First-principles data

Formula, Symmetry, Theory, Band gap Eg including spin-orbit coupling (r2SCAN) [eV]
Ra2H2Te, I4/mmm, r2SCAN + spin-orbit coupling, 1.95